Calculated properties

Sr4LaBiSe4 (space group I4/m, #87), neutral v(Se), selenium chemical potential at its upper limit / r2SCAN meta-GGA / formation energy: 5.14 eV
ScRh3Ga2 (space group P-3m1, #164), neutral v(Ga), gallium chemical potential at its upper limit / r2SCAN meta-GGA / formation energy: 2.10 eV
cobalt arsenic sulfide (CoAsS) (space group P213, #198), neutral v(S), sulfur chemical potential at its upper limit / r2SCAN meta-GGA / formation energy: 3.48 eV
CaBe5N4 (space group I-4, #82), neutral v(N), nitrogen chemical potential at its upper limit / r2SCAN meta-GGA / formation energy: 5.87 eV
ZnBe3Te4 (space group R3m, #160), neutral v(Zn), zinc chemical potential at its upper limit / r2SCAN+rVV10 / formation energy: 1.85 eV
Ir2ReO6 (space group P42/mnm, #136), neutral v(O), oxygen chemical potential at its upper limit / r2SCAN meta-GGA / formation energy: 4.01 eV
CdInAsTe (space group Pmn21), neutral Cd vacancy, Cd-rich / r2SCAN meta-GGA / formation energy: 2.50 eV
strontium zirconium oxide (SrZrO3) (space group Pnma, #62), neutral v(O), oxygen chemical potential at its upper limit / r2SCAN meta-GGA / formation energy: 7.10 eV